Simulation summary

Task: estimate the r2SCAN+U result for calcium cadmium cobalt oxide (Ca3Cd3CoO8) (space group R-3m, No. 166).
Answer: EFG Vzz (Ca) 3.85 ×10²¹ V/m², Ca quadrupolar asymmetry parameter ηQ 0.57, Ca quadrupolar coupling constant CQ (absolute value) 3.80 MHz, highest Ca NQR frequency 0.787 MHz, EFG Vzz (Cd) 8.88 ×10²¹ V/m² and Cd quadrupolar asymmetry parameter ηQ 0.51

Task: estimate the r2SCAN+U result for chromium titanium oxide (CrTiO4) (space group P2/c, No. 13).
Answer: EFG Vzz (Cr) -6.78 ×10²¹ V/m², Cr quadrupolar asymmetry parameter ηQ 0.30, Cr quadrupolar coupling constant CQ (absolute value) 24.6 MHz, highest Cr NQR frequency 12.5 MHz, EFG Vzz (Ti) 2.88 ×10²¹ V/m² and Ti quadrupolar asymmetry parameter ηQ 0.71

Q: What does r2SCAN+rVV10 give for LaPd4Bi4 intermetallic (space group I4/m, No. 87)?
A: The EFG Vzz (La) is -9.54 ×10²¹ V/m², the La quadrupolar asymmetry parameter ηQ is 0.00, the La quadrupolar coupling constant CQ (absolute value) is 47.5 MHz, the highest La NQR frequency is 10.2 MHz, the EFG Vzz (Pd) is -5.58 ×10²¹ V/m² and the Pd quadrupolar asymmetry parameter ηQ is 0.04.

Q: What does r²SCAN give for LiZr2Cd5 intermetallic (space group I4/mmm, No. 139)?
A: The EFG Vzz (Li) is 0.01 ×10²¹ V/m², the EFG Vzz (Zr) is 3.94 ×10²¹ V/m², the Zr quadrupolar asymmetry parameter ηQ is 0.02, the Zr quadrupolar coupling constant CQ (absolute value) is 16.8 MHz and the highest Zr NQR frequency is 5.03 MHz.

Q: What does r²SCAN give for Co3Ga (space group Pmmn)?
A: The EFG Vzz (Ga) is -0.30 ×10²¹ V/m², the Ga quadrupolar asymmetry parameter ηQ is 0.75, the Ga quadrupolar coupling constant CQ (absolute value) is 1.24 MHz and the highest Ga NQR frequency is 0.674 MHz.

Task: estimate the r²SCAN result for K2Ca2(SO4)3 (space group P213).
Answer: EFG Vzz (S) 0.30 ×10²¹ V/m², S quadrupolar asymmetry parameter ηQ 0.45, S quadrupolar coupling constant CQ (absolute value) 0.495 MHz and highest S NQR frequency 0.256 MHz

Task: estimate the r²SCAN result for zirconium iron ruthenium carbide (ZrFeRu2C) (space group P4/mmm, No. 123).
Answer: EFG Vzz (Zr) -2.15 ×10²¹ V/m², Zr quadrupolar asymmetry parameter ηQ 0.00, Zr quadrupolar coupling constant CQ (absolute value) 9.15 MHz, highest Zr NQR frequency 2.75 MHz, EFG Vzz (Fe) -0.50 ×10²¹ V/m² and Fe quadrupolar asymmetry parameter ηQ 0.00

Task: estimate the r²SCAN result for Na6InSn2 intermetallic (space group R-3m, No. 166).
Answer: EFG Vzz (In) -15.0 ×10²¹ V/m², In quadrupolar asymmetry parameter ηQ 0.00, In quadrupolar coupling constant CQ (absolute value) 280 MHz, highest In NQR frequency 46.7 MHz, EFG Vzz (Sn) 13.9 ×10²¹ V/m² and Sn quadrupolar asymmetry parameter ηQ 0.00

Task: estimate the r²SCAN result for protactinium vanadium oxide (Pa4VO10) (space group R-3m, No. 166).
Answer: EFG Vzz (V) -4.93 ×10²¹ V/m², V quadrupolar asymmetry parameter ηQ 0.09, V quadrupolar coupling constant CQ (absolute value) 6.20 MHz and highest V NQR frequency 1.33 MHz

Task: estimate the r²SCAN result for V4Zn2CN (space group P-3m1).
Answer: EFG Vzz (N) 0.20 ×10²¹ V/m², N quadrupolar asymmetry parameter ηQ 0.48, N quadrupolar coupling constant CQ (absolute value) 0.098 MHz and highest N NQR frequency 0.085 MHz

Task: estimate the r²SCAN result for potassium thallium tin oxide (K2Tl2SnO6) (space group C2/m, No. 12).
Answer: EFG Vzz (K) -3.39 ×10²¹ V/m², K quadrupolar asymmetry parameter ηQ 0.24, K quadrupolar coupling constant CQ (absolute value) 4.94 MHz, highest K NQR frequency 2.49 MHz, EFG Vzz (Tl) 16.5 ×10²¹ V/m² and Tl quadrupolar asymmetry parameter ηQ 0.22

Q: What does r²SCAN give for CaAuIn (space group P-6m2)?
A: The EFG Vzz (Ca) is -0.34 ×10²¹ V/m², the Ca quadrupolar asymmetry parameter ηQ is 0.00, the Ca quadrupolar coupling constant CQ (absolute value) is 0.339 MHz, the highest Ca NQR frequency is 0.073 MHz, the EFG Vzz (In) is 19.2 ×10²¹ V/m² and the In quadrupolar asymmetry parameter ηQ is 0.00.

Q: What does r²SCAN give for yttrium tantalum nitride (YTa3N6) (space group P21/m, No. 11)?
A: The EFG Vzz (Y) is 2.27 ×10²¹ V/m² and the Y quadrupolar asymmetry parameter ηQ is 0.79.

Task: estimate the r2SCAN+rVV10 result for C21H34O4SSi (space group P1, No. 1).
Answer: EFG Vzz (Si) 4.41 ×10²¹ V/m², Si quadrupolar asymmetry parameter ηQ 0.15, EFG Vzz (S) -2.19 ×10²¹ V/m², S quadrupolar asymmetry parameter ηQ 0.51, S quadrupolar coupling constant CQ (absolute value) 3.68 MHz and highest S NQR frequency 1.92 MHz

Q: What does r²SCAN give for potassium yttrium niobium oxide (KY2NbO6) (space group C2/m, No. 12)?
A: The EFG Vzz (K) is 2.69 ×10²¹ V/m², the K quadrupolar asymmetry parameter ηQ is 0.51, the K quadrupolar coupling constant CQ (absolute value) is 3.92 MHz, the highest K NQR frequency is 2.04 MHz, the EFG Vzz (Nb) is 8.83 ×10²¹ V/m² and the Nb quadrupolar asymmetry parameter ηQ is 0.01.

Task: estimate the r²SCAN result for YPdF7 (space group P21/c).
Answer: EFG Vzz (Y) -5.61 ×10²¹ V/m² and Y quadrupolar asymmetry parameter ηQ 0.23